Calculated properties

We ran r²SCAN on monoclinic Ir3Te4S2 (#12) and found that its elastic tensor component C11 is 234 GPa, its elastic tensor component C12 is 70.9 GPa, its elastic tensor component C13 is 66.4 GPa, its elastic tensor component C22 is 217 GPa, its elastic tensor component C23 is 68.5 GPa and its elastic tensor component C33 is 127 GPa.
When cubic Sr3Pd6In2 (#229) is calculated with r²SCAN, the number of electrons outside the atoms per formula unit is 0.14.
When trigonal Cs2Ce2Se3S (#156) is calculated with r²SCAN+rVV10, the energy above the hull (EAH) is 2 meV/atom, the energy of cohesion is 4.73 eV/atom and the mass density is 4.98 g/cm^3.
When tetragonal Mg3Pt4Cu (#123) is calculated with r²SCAN, the Fermi-level density of states g(E_F) in the presence of SOC is 0.24 per eV per atom and the cohesive energy with SOC is 4.41 eV/atom.
When triclinic Ni2Rh3Ir2 (#2) is calculated with r²SCAN, the elastic tensor component C44 is 161 GPa, the elastic tensor component C55 is 136 GPa, the elastic tensor component C66 is 135 GPa, the elastic tensor component C14 is 24.2 GPa, the elastic tensor component C15 is -37.3 GPa and the elastic tensor component C16 is 13.8 GPa.
We ran r²SCAN on Sr5MgGa4 (P4/mmm) and found that its shear modulus of elasticity is 21.1 GPa, its E-modulus is 51.2 GPa, its Poisson ratio is 0.21, its mass density is 4.02 g/cm^3, its bulk modulus is 29.8 GPa and its A^U is 1.0.
We ran r²SCAN on triclinic Li5Ca9(BO3)7F2 (#1) and found that its average Bader volume of Li is 3.1 Å^3, its average Bader volume of Ca is 11.8 Å^3, its average Bader volume of B is 1.6 Å^3, its average Bader volume of O is 16.4 Å^3 and its average Bader volume of F is 15.7 Å^3.
We ran r²SCAN on cubic Hf3Sn (#221) and found that its average Bader volume of Hf is 19.3 Å^3 and its average Bader volume of Sn is 28.3 Å^3.
When rhombohedral Mg3Au4 (#148) is calculated with r²SCAN, the real permittivity ε′ at 633 nm is -25 and the ε″(633 nm) is 16.
We ran r²SCAN+rVV10 on tetragonal CaCuBi2 (#129) and found that its volume per atom is 25.3 Å3/atom.
We ran r²SCAN on orthorhombic TiRhIrPt (#47) and found that its per-atom electron population of the occupied Pt(5d) states is 8.8 and its Pt 5d-band center vs. E_F (occupied states) is -4.21 eV.
When SrLaPd5Ge2 (P4/mmm) is calculated with r²SCAN, the bandwidth of hyperbolic dispersion is 0.00 eV and the mean imaginary part of the interband dielectric function from 800 to 2500 nm is 21.
When orthorhombic YScAg4 (#65) is calculated with r²SCAN, the Y 4d PDOS at E_F (states/eV/Y atom) is 0.58, the Sc 3d PDOS at E_F (states/eV/Sc atom) is 0.69 and the Ag 4d PDOS at E_F (states/eV/Ag atom) is 0.022.
We ran r²SCAN on Ba2Pd4In3Sn (P-4m2) and found that its Fermi-level density of states g(E_F) in the presence of SOC is 0.51 per eV per atom.
We ran r²SCAN+rVV10 on monoclinic Rb3ErAc2Se6 (#12) and found that its energy offset between the first and second valence bands is 0.00 eV.
We ran r²SCAN on orthorhombic Ca2MgPtAl3Ge2 (#38) and found that its reflectivity for light of wavelength 450 nm is 54 %, its reflectivity for light of wavelength 550 nm is 51 %, its reflectivity for light of wavelength 633 nm is 55 % and its reflectivity for light of wavelength 650 nm is 55 %.